1. orthorhombic Hf<sub>0.5</sub>Zr<sub>0.5</sub>O<sub>2</sub>(100)/amorphous SiO<sub>2</sub> stack, O atom (bonded to 1 Si at 1.70 Å, 1 Zr at 2.06 Å and 1 Hf at 2.20 Å; 2.2 Å from the defect's centre; 0.1 Å into the amorphous SiO2 from the interface) at an O vacancy (charge -2; 0.3 Å into the orthorhombic Hf0.5Zr0.5O2 from the interface) in a stack: HSE06 ΔSCF (remark: atoms' shifts narrowly missed their lab check; one small model of the interface; the alloy is an ordered stand-in; includes this model's interface dipole) core-level O 1s binding-energy shift (relative to the mean line inside the orthorhombic Hf0.5Zr0.5O2 without the defect) -0.62 eV
2. cyclo-CCHCH(O)CHCH adsorption structure on Ru(10-11): optB88-vdW//rev-vdW-DF2 (remark: the same calculation in rev-vdW-DF2 missed its lab check) formation energy taking H<sub>2</sub>O(g), CH<sub>4</sub>(g) and H<sub>2</sub>(g) as reference states 4.54 eV
3. Si(100)-(2×1), with one OH and one H on each dimer, and every OH on the same side of the row, band of the N-C stretch of CH2 bonded to C and N (mixed with the N-C stretch of CH3 bonded to N; skeletal bend at Hf bonded to three N and O; one mode per cell) at the reacting site after the step O-H* + Hf(NEtMe)4 → O-Hf(NEtMe)3* + HNEtMe, 1.2 nm² cell: PBEsol (remark: the product may have lower forms) mean bond length ⟨r⟩ of the stretching bonds 1.468 angstrom
4. gaseous Ga(CH2SiMe3)Cl2, name: dichloro(trimethylsilylmethyl)gallium: binary-encounter-Bethe (BEB) theory on Hartree-Fock orbitals with an ωB97M-V threshold (remark: not checked against measurements) maximum total EI cross section 22.6 Å², electron impact energy at maximum σ<sub>ion</sub> 73 eV
5. gaseous As(vinyl)2, name: divinylarsenic: ωB97M-V//ωB97X-D3(BJ) As 4p weight in the excess-electron MO of the relaxed anion 69 %, C 2p weight in the excess-electron MO of the relaxed anion 30 %, rms radius of the added electron's orbital at the anion equilibrium geometry 2.2 angstrom
6. clean Mo(110) surface, reaction [C5H7O2]* + Ru(tmm)(CO)3 → [C5H7O2]Ru(tmm)(CO)2* + CO (Ru(tmm)(CO)3 = tricarbonyl(trimethylenemethane)ruthenium) at a full inhibitor layer of acetylacetone (enol) (bound by Hacac → C5H7O2* + ½ H2; 3.3 per nm²), 1.54 nm² cell: r2SCAN+rVV10 (remark: an unconfirmed saddle) q<sub>B</sub>(reacting O, TS) from Bader charge analysis -1.22 e, q<sub>B</sub>(reacting Ru, TS) from Bader charge analysis 0.89 e, q<sub>B</sub>(reacting C, TS) from Bader charge analysis 1.11 e
7. HfI<sub>4</sub> + SiH<sub>2</sub>Cl<sub>2</sub> → HfClI<sub>3</sub> + SiH<sub>2</sub>ClI (gas-phase ligand exchange): ωB97X-D3(BJ) Hf-Cl distance (new bond, first product) 2.31 angstrom, Mayer bond order of the new Hf-Cl bond in the first product 1.20, Hf Hirshfeld charge (first product) 0.45 e, newly formed Si–I bond distance in product 2 2.41 angstrom, Mayer bond order (MBO) of the newly formed Si–I bond in the second product 1.18, partial atomic charge of silicon in the second product (Hirshfeld method) 0.30 e
8. HfO<sub>2</sub>(001) (monoclinic, hydroxylated, bridging OH at 7.6 nm⁻²), N atom (in C8H25HfN4; bonded to H, 2 C and Hf; donating an H bond to O) of reacted Hf(NMe2)4 (turned into C8H25HfN4 (with H from the slab, on Hf and O)), coverage 0.95 per nm²: r2SCAN ΔSCF on r2SCAN+rVV10 geometries (remark: its lab check passed, but had no case like this; other products may be lower) N 1s XPS peak position on a binding-energy scale zeroed at the adsorbate-free surface's vacuum level and calibrated with one measured line 404.69 eV
9. gas-phase dissociative electron attachment e⁻ + Ge(OH)(acac) → Ge(acac) + OH⁻, acac: acetylacetonato: ωB97M-V//ωB97X-D3(BJ) (remark: not checked against measurements) thermochemical onset at 0 K 2.74 eV
10. P1 Rh1 Zr1 (Pnma, no. 62), r2SCAN structure, axes b < a < c: PBEsol areal ballistic conductance for transport normal to the (001) plane 0.0602 ×10¹⁵ S/m², areal ballistic conductance for transport normal to the (100) plane 0.0563 ×10¹⁵ S/m², areal ballistic conductance for transport normal to the (010) plane 0.0577 ×10¹⁵ S/m², areal ballistic conductance for transport normal to the (110) plane 0.0569 ×10¹⁵ S/m², areal ballistic conductance for transport normal to the (101) plane 0.0570 ×10¹⁵ S/m², areal ballistic conductance for transport normal to the (011) plane 0.0581 ×10¹⁵ S/m²
11. CuAl2 (I4/mcm), Al vacancy: RPBE + dilute-defect thermodynamics with r2SCAN vibrations (remark: the same calculation in r2SCAN missed its lab check on diffusion in compounds) lg c<sub>d</sub> at thermal equilibrium, 400 °C, stoichiometric material, c<sub>d</sub> per lattice site -8.0, base-10 logarithm of the equilibrium number of defects per lattice site at 400 °C in off-stoichiometric material with 0.2 at.% excess aluminum -8.4, base-10 logarithm of the equilibrium number of defects per lattice site at 400 °C in off-stoichiometric material with 0.2 at.% excess copper -7.6
12. organosilicate glass (SiCOH) with CH2 as a quarter of its bridges (modelled as Si32C16O48H32), reaction Si-O + HCl → Si-Cl + H-O of one molecule with one Si-O bond, at one 1.63 Å bond picked for a low product, with the attacked Si bonded to 3 O and 1 C, and the leaving O to 2 Si at an angle of 148° to the bond: rev-vdW-DF2 on r2SCAN+rVV10 geometries (remark: barely checked against measurements; the glass is a bond-switching model; probably about 0.2 eV too low, to judge by coupled cluster on molecules) transition-state energy relative to the gas-phase molecule and pristine glass 1.45 eV, E<sub>act</sub> with respect to the molecule's most favorable state next to the bond 1.56 eV
13. amorphous Al<sub>2</sub>O<sub>3</sub> with 7.2 OH per 100 Å² of surface, octylphosphonic acid adsorbed, 2.22 nm² cell, gas at 10 Pa: transition-state theory on HSE06-D3(BJ)//r2SCAN+rVV10 (remark: not checked against measurements; includes a surface proton's move; one patch of a glass that a learned potential made; the slab has a lower form) log10(θ) at adsorption-desorption equilibrium for the intact molecule, 250 °C, reactions ignored 0.0
14. (Ca, F) co-doped rutile TiO<sub>2</sub> with 1 Ca replacing Ti and 2 F replacing O in 16 formula units, lowest arrangement found, stress-free, space group P1, the ideal rutile cell's axes a ≤ b, single domain at 0 K and fixed strain: LDA (remark: the same calculation in r2SCAN+rVV10 missed its lab check; the rutile cell can't hold a distortion that may lower it; the cell is polar, so this may be a frozen ferroelectric's response; undoped rutile TiO2 comes out much too soft) orientationally averaged static dielectric constant 231, static dielectric constant along a 184, b-axis static dielectric constant 174, static relative permittivity along the c axis 336
15. gaseous GaF3(NHMe2): PBE0-D3(BJ) central-atom-to-ligand Ga-F distance 1.754 angstrom, central-atom-to-ligand Ga-N distance 2.028 angstrom, partial charge on the central Ga from IAO population analysis 1.44 e, q<sub>Bader</sub>(Ga), central atom 2.05 e
16. gaseous SiH2Cl2, name: dichlorosilane (DCS): ωB97M-V//ωB97X-D3(BJ) Si 3p weight in the excess-electron MO of the relaxed anion 46 %, Cl 3p weight in the excess-electron MO of the relaxed anion 30 %, Si 3s weight in the excess-electron MO of the relaxed anion 18 %, rms radius of the added electron's orbital at the anion equilibrium geometry 2.0 angstrom